monoclinic Sr3PdCu in P21/m, no. 11, (100) face, 14.1 Å thick layer; N12; density of states within about 0.2 eV of the Fermi level: 0.519 states/eV per atom
rhombohedral Sc4RhInGa2 in R-3m, no. 166, (10-10) face, 5.5 Å thick layer; HSE12s; density of states within about 0.2 eV of the Fermi level: 0.522 states/eV per atom
hexagonal ErAuSn in P63mc, no. 186; DFT-HSE06; density of states within about 0.2 eV of the Fermi level: 0.117 states/eV per atom; spin polarisation near the Fermi level: 35.78 %; largest spin moment on one atom: 3.025 μB
monoclinic PtNi3 in C2/m, no. 12, (010) face, 5.2 Å thick layer; DFT-HSE06 (remark: doubtful: the cells may be in different spin or electronic states, so their differences needn't come from the stated change); density of states within about 0.2 eV of the Fermi level: 0.307 states/eV per atom; spin polarisation near the Fermi level: -26.66 %; largest spin moment on one atom: 1.197 μB
tetragonal CaPd2Au4 in I4/mmm, no. 139, (101) face, 12.7 Å thick layer; DFT-r2SCAN (remark: doubtful); density of states within about 0.2 eV of the Fermi level: 0.289 states/eV per atom
trigonal Ca2IrZn6 in P-3m1, no. 164, (10-10) face, 9.6 Å thick layer; DFT-r2SCAN (remark: doubtful); density of states within about 0.2 eV of the Fermi level: 0.412 states/eV per atom
tetragonal BaPtGa3 in I4mm, no. 107, (100) face, 11.2 Å thick layer; DFT-PBEsol; density of states within about 0.2 eV of the Fermi level: 0.622 states/eV per atom
monoclinic MgCoZn12 in C2/m, no. 12, (100) face, 10.4 Å thick layer; DFT (LDA); density of states within about 0.2 eV of the Fermi level: 0.302 states/eV per atom